First-principles data

crystal, space group, functional, result
Ba2AuIn, P21/m, r2SCAN, Ba 5d PDOS at E_F (states/eV/Ba atom) 0.37; Au 5d PDOS at E_F (states/eV/Au atom) 0.026; In 5s PDOS at E_F (states/eV/In atom) 0.020; In 5p PDOS at E_F (states/eV/In atom) 0.37
orthorhombic Ti6NbCo5, "Immm, no. 71", r2SCAN, Ti 3d PDOS at E_F (states/eV/Ti atom) 0.49; Nb 4d PDOS at E_F (states/eV/Nb atom) 0.56; Co 3d PDOS at E_F (states/eV/Co atom) 0.22
orthorhombic La2Pd3Si5, "Ibam, no. 72", r2SCAN, La 5d PDOS at E_F (states/eV/La atom) 0.30; La 4f PDOS at E_F (states/eV/La atom) 0.079; Pd 4d PDOS at E_F (states/eV/Pd atom) 0.15; Si 3p PDOS at E_F (states/eV/Si atom) 0.21
Pd8Ge2P, C2/m, r2SCAN, Pd 4d PDOS at E_F (states/eV/Pd atom) 0.23; Ge 4s PDOS at E_F (states/eV/Ge atom) 0.063; Ge 4p PDOS at E_F (states/eV/Ge atom) 0.36; P 3p PDOS at E_F (states/eV/P atom) 0.30
tetragonal Fe14ZnSi, "P4/mmm, no. 123", r2SCAN, Fe 3d PDOS at E_F (states/eV/Fe atom) 0.52; Zn 3d PDOS at E_F (states/eV/Zn atom) 0.015; Si 3p PDOS at E_F (states/eV/Si atom) 0.24
γ-brass Au5Cd8, -, r2SCAN, Au 5d PDOS at E_F (states/eV/Au atom) 0.026; Cd 4d PDOS at E_F (states/eV/Cd atom) 0.002
rhombohedral PdPt3In4, "R3, no. 146", r2SCAN, Pd 4d PDOS at E_F (states/eV/Pd atom) 0.16; Pt 5d PDOS at E_F (states/eV/Pt atom) 0.21; In 5s PDOS at E_F (states/eV/In atom) 0.069; In 5p PDOS at E_F (states/eV/In atom) 0.24
orthorhombic CoSe2, Pnnm, r2SCAN, Co 3d PDOS at E_F (states/eV/Co atom) 0.36; Se 4p PDOS at E_F (states/eV/Se atom) 0.22
monoclinic Y2VCoSi2C, "Cm, no. 8", r2SCAN, Y 4d PDOS at E_F (states/eV/Y atom) 0.39; V 3d PDOS at E_F (states/eV/V atom) 1.00; Co 3d PDOS at E_F (states/eV/Co atom) 0.84; Si 3p PDOS at E_F (states/eV/Si atom) 0.19; C 2p PDOS at E_F (states/eV/C atom) 0.069
rhombohedral SrZrBi2, "R-3m, no. 166", r2SCAN+rVV10, Sr 4d PDOS at E_F (states/eV/Sr atom) 0.14; Zr 4d PDOS at E_F (states/eV/Zr atom) 0.40; Bi 6s PDOS at E_F (states/eV/Bi atom) 0.002; Bi 6p PDOS at E_F (states/eV/Bi atom) 0.13
orthorhombic NiCu6Au5, "Cmmm, no. 65", r2SCAN, Ni 3d PDOS at E_F (states/eV/Ni atom) 0.60; Cu 3d PDOS at E_F (states/eV/Cu atom) 0.097; Au 5d PDOS at E_F (states/eV/Au atom) 0.063
monoclinic Ba3Sr4Ca2, "C2/m, no. 12", r2SCAN, Ba 5d PDOS at E_F (states/eV/Ba atom) 0.91; Sr 4d PDOS at E_F (states/eV/Sr atom) 0.65; Ca 3d PDOS at E_F (states/eV/Ca atom) 0.39
monoclinic Ta5Ru6In, "P2/m, no. 10", r2SCAN, Ta 5d PDOS at E_F (states/eV/Ta atom) 0.65; Ru 4d PDOS at E_F (states/eV/Ru atom) 0.59; In 5s PDOS at E_F (states/eV/In atom) 0.021; In 5p PDOS at E_F (states/eV/In atom) 0.21
TiFePd14, P4/mmm, r2SCAN, Ti 3d PDOS at E_F (states/eV/Ti atom) 0.39; Fe 3d PDOS at E_F (states/eV/Fe atom) 0.57; Pd 4d PDOS at E_F (states/eV/Pd atom) 0.78
RhCu8Zn6, R-3, r2SCAN, Rh 4d PDOS at E_F (states/eV/Rh atom) 0.62; Cu 3d PDOS at E_F (states/eV/Cu atom) 0.10; Zn 3d PDOS at E_F (states/eV/Zn atom) 0.010
ZrCrB, P4/nmm, r2SCAN, Zr 4d PDOS at E_F (states/eV/Zr atom) 0.78; Cr 3d PDOS at E_F (states/eV/Cr atom) 0.57; B 2p PDOS at E_F (states/eV/B atom) 0.28
monoclinic Rh3Te2, "P21/m, no. 11", r2SCAN, Rh 4d PDOS at E_F (states/eV/Rh atom) 0.41; Te 5s PDOS at E_F (states/eV/Te atom) 0.022; Te 5p PDOS at E_F (states/eV/Te atom) 0.26
orthorhombic Cu2HfGe, "Cmcm, no. 63", r2SCAN, Cu 3d PDOS at E_F (states/eV/Cu atom) 0.079; Hf 5d PDOS at E_F (states/eV/Hf atom) 0.77; Ge 4s PDOS at E_F (states/eV/Ge atom) 0.011; Ge 4p PDOS at E_F (states/eV/Ge atom) 0.11
rhombohedral CaSc(BO3)2, "R-3, no. 148", r2SCAN, Ca 3d PDOS at E_F (states/eV/Ca atom) 0.044; Sc 3d PDOS at E_F (states/eV/Sc atom) 0.14; B 2p PDOS at E_F (states/eV/B atom) 0.014; O 2p PDOS at E_F (states/eV/O atom) 0.70
AgIn4, I4/m, r2SCAN, Ag 4d PDOS at E_F (states/eV/Ag atom) 0.049; In 5s PDOS at E_F (states/eV/In atom) 0.16; In 5p PDOS at E_F (states/eV/In atom) 0.31
orthorhombic MgPd6In5, "Cmmm, no. 65", r2SCAN, Pd 4d PDOS at E_F (states/eV/Pd atom) 0.20; In 5s PDOS at E_F (states/eV/In atom) 0.071; In 5p PDOS at E_F (states/eV/In atom) 0.34
hexagonal Hf6CrAs2, "P-62m, no. 189", r2SCAN, Hf 5d PDOS at E_F (states/eV/Hf atom) 0.59; Cr 3d PDOS at E_F (states/eV/Cr atom) 0.78; As 4s PDOS at E_F (states/eV/As atom) 0.006; As 4p PDOS at E_F (states/eV/As atom) 0.057
orthorhombic Nb2NiSe5, "Cmcm, no. 63", r2SCAN+rVV10, Ni 3d PDOS at E_F (states/eV/Ni atom) 0.27; Nb 4d PDOS at E_F (states/eV/Nb atom) 0.39; Se 4p PDOS at E_F (states/eV/Se atom) 0.10
Sc3HfZr4, Pmm2, r2SCAN, Sc 3d PDOS at E_F (states/eV/Sc atom) 0.81; Hf 5d PDOS at E_F (states/eV/Hf atom) 0.76; Zr 4d PDOS at E_F (states/eV/Zr atom) 1.06